Computed values

- Sc2MgPd2 (P4/mbm): DFT-r2SCAN shear modulus 17.2 GPa, Young's modulus 48.8 GPa, Poisson ratio 0.41, density 5.67 g/cm³, hydrostatic bulk modulus 95.0 GPa, universal anisotropy index 8.7
- SrCo2Ga (R-3m): r²SCAN+SOC orbital moments (spins along c, Co) 0.063 μB, orbital moments (spins along a, Co) 0.066 μB
- BaCa3Cu (Pm-3m): DFT-r2SCAN site moments (Ba) 0.14 μB
- Yb4As2O (I4/mmm): DFT-r2SCAN interband ε2 (0.5 eV) 18, interband ε2 (0.75 eV) 16, interband ε2 (1 eV) 18, interband ε2 (1.25 eV) 14, interband ε2 (1.5 eV) 8.2, interband ε2 (2 eV) 4.9
- NaSn4(PO4)3 (R3c): DFT-r2SCAN electron density of states mass 5.2 m_e, effective density of conduction states at 300 K 2.9e+20 per cm³, distance to the next conduction band 0.00 eV, hole mass 6.4 m_e, hole density of states mass 7.2 m_e, effective density of valence states at 300 K 4.9e+20 per cm³
- Ta2Te3S (P-1): r²SCAN+rVV10 volume 25.4 Å³ per atom
- InBi (F-43m): r²SCAN+rVV10 interband ε2 (0.5 eV) 7.9, interband ε2 (0.75 eV) 10, interband ε2 (1 eV) 20, interband ε2 (1.25 eV) 25, interband ε2 (1.5 eV) 18, interband ε2 (2 eV) 12
- Cs2NiCrSe4 (C2/c): r²SCAN+rVV10 distance to the next valence band of its spin 0.01 eV
- YNbFe4 (F-43m): DFT-r2SCAN (remark: metallic, and in good metals electrons carry most of the heat) bulk over shear modulus 1.70, longitudinal sound speed 5.34 km/s, transverse sound speed 3.06 km/s, mean sound speed 3.40 km/s, Debye temperature 409 K, minimum lattice thermal conductivity 1.0 W/(m K)
- BaAgSi (P213): DFT-r2SCAN permittivity at 633 nm (ε1) 10, permittivity at 633 nm (ε2) 15
- Ca2ErUO6 (R3): r²SCAN+U volume 14.5 Å³ per atom
- Ba3NbO6 (P1): DFT-r2SCAN mean Bader basin volume (Ba) 24.3 Å³, mean Bader basin volume (Nb) 9.1 Å³, mean Bader basin volume (O) 15.5 Å³
- ThVO4Cl (C2/m): DFT-r2SCAN formation energy -3.13 eV per atom
- CaU2O7 (R-3m): DFT-r2SCAN formation energy -3.35 eV per atom
- C12H6O4·2H2O (P-1): r²SCAN+rVV10 electron mass (at 3° from a) 3.8 m_e, electron mass (at 30° from the normal to the ac plane) 5.0 m_e, electron mass (at 9° from [01−1]) 9.1 m_e
- BiCo2GaS6 (P21/m): r²SCAN+SOC r2SCAN gap with the coupling 0.45 eV
- Ba2PdZn6 (P-3m1): DFT-r2SCAN colour CIELAB (L*) 84, colour CIELAB (a*) 1, colour CIELAB (b*) 5, colour CIELAB (C*) 5
- AgIn4SbSe8 (R3m), recoil-free γ-ray resonance absorption by antimony-121: r²SCAN+rVV10 isomer shift against InSb (Sb) -7.97 mm/s, quadrupole coupling (Sb) 1.98 mm/s, field gradient Vzz (Sb) -4.51 ×10²¹ V/m², field gradient's asymmetry (Sb) 0.00
- ZnPaMo2O8 (I-4): r²SCAN+U mean Bader charge (Zn) 1.45 e, mean Bader charge (Pa) 3.02 e, mean Bader charge (Mo) 2.47 e, mean Bader charge (O) -1.17 e
- Ti3Rh2Pd (P4/mmm): DFT-r2SCAN magnetic moment 0.28 μB per atom
- BaEuH2I2 (P4mm): r²SCAN+rVV10 formation energy -1.38 eV per atom
- Li2Ca3PuO6 (C2/m): DFT-HSE06 calculated band gap 3.64 eV
- Sc2RhIr (P4/mmm): DFT-r2SCAN field gradient Vzz (Sc) -0.06 ×10²¹ V/m², field gradient's asymmetry (Sc) 0.00, quadrupole coupling size (Sc) 0.303 MHz, highest NQR line (Sc) 0.065 MHz, field gradient Vzz (Rh) 0.37 ×10²¹ V/m², field gradient's asymmetry (Rh) 0.00
- Mg2SiSe4 (Pnma): r²SCAN shifted to the HSE06 gap onset of direct absorption at 1 per μm 3.62 eV, calculated onset above band gap 0.55 eV, onset of direct absorption at 10 per μm 4.14 eV, direct absorption at 589 nm 0.00 per μm, efficiency of an ideal solar cell 0.5 μm thick by direct absorption 0.8 %
- BaCu4F12 (Im-3m): DFT-r2SCAN formation energy -2.16 eV per atom
- ScMgIn (P63/mmc): DFT-r2SCAN unscreened plasma energy of free electrons 3.57 eV, least unscreened plasma energy over polarisations 3.48 eV, lowest plasmon 12.42 eV, plasmonic quality −ε1/ε2 at 633 nm 0.13, sunlight absorbed by an opaque piece 46 %, daylight through a 10 nm film 36 %
- CuP2Se6 (C2/c): r²SCAN+rVV10 plasma frequency 1.15 eV, rms Fermi velocity 1.80 ×10⁵ m/s, resistivity times mean free path 73.0 ×10⁻¹⁶ Ω m², lowest plasma frequency 0.90 eV, highest plasma frequency 1.40 eV, resistivity times mean free path along best axis 52.9 ×10⁻¹⁶ Ω m²
- AgCu2SbTe4 (I-42m): r²SCAN+rVV10 bulk over shear modulus 2.98, longitudinal sound speed 3.51 km/s, transverse sound speed 1.69 km/s, mean sound speed 1.90 km/s, Debye temperature 184 K, minimum lattice thermal conductivity 0.41 W/(m K)
- Zr4Rh3Au (Imm2): DFT-r2SCAN bulk modulus 158 GPa
- C10H8O6Pb (C2/c): r²SCAN+rVV10 bulk over shear modulus 1.93, longitudinal sound speed 3.73 km/s, transverse sound speed 2.07 km/s, mean sound speed 2.30 km/s, Debye temperature 323 K, minimum lattice thermal conductivity 0.97 W/(m K)
- ScCr2Al4 (I4/mmm): DFT-r2SCAN plasma frequency 2.68 eV, rms Fermi velocity 3.25 ×10⁵ m/s, resistivity times mean free path 23.9 ×10⁻¹⁶ Ω m², lowest plasma frequency 1.40 eV, highest plasma frequency 3.13 eV, resistivity times mean free path along best axis 17.9 ×10⁻¹⁶ Ω m²
- Zr4CS5 (C2/m): DFT-r2SCAN interband ε2 (0.5 eV) 4.4, interband ε2 (0.75 eV) 1.0, interband ε2 (1 eV) 0.60, interband ε2 (1.25 eV) 0.89, interband ε2 (1.5 eV) 1.5, interband ε2 (2 eV) 14